SrAg₂Zn₂ intermetallic in I4/mmm | sX-LDA | density of states within about 0.2 eV of the Fermi level 0.432 states/eV per atom
LaNaOTe in P4/nmm | DD-RSH-CAM+SOC | calculated band gap 3.05 eV
K₂AcLaSe₄ (potassium actinium lanthanum selenide) in P2/m | DFT-HSE06 | formation energy -2.02 eV/atom
Rb2TiBr6 in Fm-3m | DFT-r2SCAN | volume 32.7 Å³/atom
Fe₂InB₂ (iron indium boride) in Cmmm | MACE-MPA-0 (machine-learned potential) (remark: not the ground state; without LO-TO splitting) | highest zone-center phonon 904 cm-1
CoAl intermetallic in P4/mmm | DFT-r2SCAN | density of states within about 0.2 eV of the Fermi level 0.387 states/eV per atom | mean Fermi velocity 2.969 10⁵ m/s | Drude plasma energy (mean over directions) 3.830 eV | Drude plasma energy (in the basal plane) 3.798 eV | resistivity times mean free path, ρλ (mean over directions) 19.39 10⁻¹⁶ Ω m² | resistivity times mean free path, ρλ (in the basal plane) 19.72 10⁻¹⁶ Ω m²
GeSSe in I2₁2₁2₁ | DFT-r2SCAN (remark: doubtful) | hole mass (harmonic mean over directions) 1.313 m_e
ordered AuSeBr₀.₅Cl₀.₅ in P1 | TM (remark: doubtful: it includes the strain energy of another functional's geometry) | energy of mixing from AuSeCl and AuSeBr in the P-1 structure 0.248 meV/atom
L12 Ni₃Co in Pm3̄m, (001)-plane biaxial strain: +2.4% | DFT-r2SCAN | calculated band gap 0.00 eV
In₄Ga₃P₃As₄ in R3m, -1.5% [0001] uniaxial strain | PET-OMat-S (machine-learned potential) | volume 25.6 Å³/atom
HgGa4Sb4Te in R3m | DFT-r2SCAN | volume 30.0 Å³/atom
cubic BAs in F4̄3m, shear strain of +1.12% between the [110] and [001] directions | PBEsol on HSE06 bands + spin-orbit coupling | electron mobility at 300 K (mean over directions) 1435 cm²/(V s) | hole mobility at 300 K (mean over directions) 3273 cm²/(V s)